Q: What does optB88-vdW//r2SCAN+rVV10 give for the reaction Mo(PhEt)2 → Mo(PhEt)* + PhEt (Mo(PhEt)2 = bis(ethylbenzene)molybdenum) on chlorinated monoclinic HfO2(-111) surface with 2.3 terminal and 6.9 bridging Cl atoms per nm² (simulation cell cross-section 1.31 nm²) (remark: r2SCAN+rVV10 missed its lab check on barriers; a lower path may exist; a spin crossing wasn't calculated; an electron probably moves on adsorption; includes the strain of a crowded layer; the saddle may be that of another motion)?
A: The Ea from the adsorbed state is 1.57 eV.

Task: estimate the r2SCAN+rVV10 result for the reaction O-H* + RuCp2 → O-Ru(C5H5)* + CpH (RuCp2 = bis(cyclopentadienyl)ruthenium) on (101) surface of α-cristobalite SiO2 with 4.9 single Si-OH groups per nm² (simulation cell cross-section 1.63 nm²) (remark: this method missed its lab check on barriers).
Answer: Ea from the adsorbed state 1.87 eV and apparent barrier (transition state vs. separated reactants) 1.03 eV

Task: estimate the rev-vdW-DF2//r2SCAN+rVV10 result for the reaction N-H* + Hf(OtBu)4 → N-Hf(OtBu)3* + tBuOH (Hf(OtBu)4 = tetrakis(tert-butoxo)hafnium) on a-Si3N4 with 4.3 F/nm² and 4.3 NH/nm² (simulation cell cross-section 1.16 nm²) (remark: r2SCAN+rVV10 missed its lab check on barriers; crowded by its periodic images; its edge-sharing tetrahedra may be unusually reactive; one patch of a glass that a learned potential made; the slab has a lower form).
Answer: Ea from the adsorbed state 0.75 eV and apparent barrier (transition state vs. separated reactants) -0.34 eV

Task: estimate the r2SCAN+rVV10 result for the reaction Ru(PhEt)(Et-chd·H)* + H2 → RuH(PhEt)* + Et-chd·H2 on hydroxylated monoclinic ZrO2(-111), with 4.5 bridging OH per nm², carrying the product of O-H* + Ru(PhEt)(Et-chd) → O-Ru(PhEt)(Et-chd·H)* (simulation cell cross-section 1.33 nm²) (remark: not checked against measurements; a lower path may exist; its electronic state is in doubt; the saddle may be that of another motion).
Answer: Ea from the adsorbed state 1.49 eV and apparent barrier (transition state vs. separated reactants) 1.24 eV

Q: What does r2SCAN+rVV10 give for the reaction Mo(PhEt)2 → Mo(PhEt)* + PhEt (Mo(PhEt)2 = bis(ethylbenzene)molybdenum) on (0001) face of 4H-SiC with a single OH on every outermost silicon (simulation cell cross-section 0.98 nm²) (remark: this method missed its lab check on barriers; a lower path may exist; an electron probably moves on adsorption; crowded by its periodic images; on the hexagonally stacked one of this polytype's two terraces; the path was followed in a higher electronic state; the saddle covers only part of the step; the saddle may be that of another motion)?
A: The Ea from the adsorbed state is 2.33 eV.

Q: What does optB88-vdW//r2SCAN+rVV10 give for the reaction C4H9S* → C4H8S + H* at a full inhibitor layer of diethyl sulfide (bound by Et2S → C4H9S* + ½ H2; 2.7 per nm²) on clean Cu(111) surface (simulation cell cross-section 1.48 nm²) (remark: r2SCAN+rVV10 missed its lab check on layers' densities and losses)?
A: The Ea is 1.29 eV, the heat of reaction at the DFT energy level (ΔE), to adsorbed products is 0.49 eV, the reaction energy to the separated products is 1.38 eV and the energy cost of desorbing the volatile by-product is 0.89 eV.

Task: estimate the rev-vdW-DF2//r2SCAN+rVV10 result for the reaction [C5H7O2]* + Mo(CO)6 → [C5H7O2]Mo(CO)5* + CO at a full inhibitor layer of acetylacetone (enol) (bound by Hacac → C5H7O2* + ½ H2; 3.4 per nm²) on clean (100) surface of TiN (simulation cell cross-section 1.78 nm²) (remark: not checked against measurements; from a constrained structure, not a true saddle; its electronic state is in doubt).
Answer: Ea from the adsorbed state 4.33 eV

Q: What does r2SCAN+rVV10 give for the reaction HfCl4 → HfCl3* + Cl* on uncovered t-W2N(001), β-Mo2N prototype (simulation cell cross-section 1.46 nm²) (remark: this method missed its lab check on barriers; the slab has a lower form)?
A: The Ea from the adsorbed state is 0.83 eV and the apparent barrier (transition state vs. separated reactants) is -3.93 eV.

Q: What does HSE06-D3(BJ)//r2SCAN+rVV10 give for the reaction O-H* + Ru(dmpd)2 → O-Ru(dmpd)* + Hdmpd (Ru(dmpd)2 = bis(2,4-dimethylpentadienyl)ruthenium) on amorphous Al2O3 film surface with an areal OH density of 7.2/nm² (simulation cell cross-section 2.22 nm²) (remark: r2SCAN+rVV10 missed its lab check on barriers; a lower path may exist; one patch of a glass that a learned potential made; the saddle may be that of another motion; the slab has a lower form)?
A: The Ea from the adsorbed state is 1.44 eV and the apparent barrier (transition state vs. separated reactants) is 0.15 eV.

Q: What does rev-vdW-DF2//r2SCAN+rVV10 give for the reaction Ir(acac)3 → Ir(acac)2* + acac* (Ir(acac)3 = tris(acetylacetonato)iridium) on clean Ru(0001) surface (simulation cell cross-section 1.57 nm²) (remark: r2SCAN+rVV10 missed its lab check on barriers; crowded by its periodic images; the adsorbed molecule has a nearly broken bond)?
A: The Ea from the adsorbed state is 1.27 eV.

Q: What does rev-vdW-DF2//r2SCAN+rVV10 give for the reaction MoOCl(μ-O)* + H2 → MoHCl(OH)(μ-O)* on Si(100)-(2×1), with one H on each dimer atom, carrying the product of Si-H* + MoO2Cl2 → Si-MoO2Cl* + HCl (with one of its O inserted into a bond of the surface) (1.18 nm² cell) (remark: not checked against measurements; a barrierless path may exist; a spin crossing wasn't calculated; its electronic state is in doubt; the path was followed in a higher electronic state; the precursor's own reaction is doubtful)?
A: The Ea from the adsorbed state is 1.18 eV and the maximum activation energy from any minimum along the reaction path is 1.82 eV.

Task: estimate the rev-vdW-DF2//r2SCAN+rVV10 result for the reaction C3H9Si* → CH3* + C2H6Si* at a full inhibitor layer of (dimethylamino)trimethylsilane (bound by SiMe3(NMe2) → SiC3H9* + C2H6N*; 1.2 per nm²) on (110) face of tungsten with a half monolayer of atomic oxygen adsorbed in threefold hollow positions (2×1 periodicity) (simulation cell cross-section 1.70 nm²) (remark: r2SCAN+rVV10 missed its lab check on layers' densities and losses).
Answer: Ea 1.78 eV

Task: estimate the ωB97M-V//r2SCAN+rVV10 result for the reaction Mo(cht)(CO)2* + H2 → Mo(cht)(CO)(H2)* + CO on amorphous Ta2O5 surface with 4.7 OH per nm², after dissociative adsorption Mo(cht)(CO)3 → Mo(cht)(CO)2* + CO (simulation cell cross-section 1.27 nm²) (remark: not checked against measurements; one patch of a glass that a learned potential made; the ligand could probably leave far faster unaided; the slab has a lower form).
Answer: Ea from the adsorbed state 1.58 eV and apparent barrier (transition state vs. separated reactants) 1.42 eV

Q: What does rev-vdW-DF2//r2SCAN+rVV10 give for the reaction C4H9S* + H2O → BuSH + OH* at a full inhibitor layer of butanethiol (bound by BuSH + OH* → C4H9S* + H2O; 5.7 per nm²) on OH-terminated wz-CoO(0001), 5.7 bridge-bonded OH per nm², a model for cobalt's native oxide (simulation cell cross-section 1.40 nm²) (remark: r2SCAN+rVV10 missed its lab check on layers' densities and losses; includes a rearrangement of the surface; this method nearly closes the oxide's gap)?
A: The Ea from the adsorbed state is 0.28 eV.

Task: estimate the optB88-vdW//r2SCAN+rVV10 result for the reaction Co(CO)2(C5H4)* + H2 → Co(CO)(C5H4)(H2)* + CO (with the co-reactant's H-H bond parted) on Cu2O(100) with 5.6 bridging OH per nm² (a model of copper's native oxide), carrying the product of CoCp(CO)2 → C7H4CoO2* + H* (by C-H scission) (simulation cell cross-section 1.43 nm²) (remark: not checked against measurements; a higher saddle may lie on the way; a spin crossing wasn't calculated; an approximate top, which may be no true saddle; its electronic state is in doubt; the precursor's own reaction is doubtful).
Answer: Ea from the adsorbed state 2.16 eV and apparent barrier (transition state vs. separated reactants) 2.04 eV

Task: estimate the optB88-vdW//r2SCAN+rVV10 result for the reaction MoO2(acac)2 → MoO2(acac)* + acac* (MoO2(acac)2 = bis(acetylacetonato)dioxomolybdenum) on model native oxide of W: a-WO3, 4.1 OH nm⁻² (simulation cell cross-section 1.46 nm²) (remark: r2SCAN+rVV10 missed its lab check on barriers; a higher saddle may lie on the way; an approximate top, which may be no true saddle; one patch of a glass that a learned potential made).
Answer: Ea from the adsorbed state 0.88 eV and apparent barrier (transition state vs. separated reactants) -0.80 eV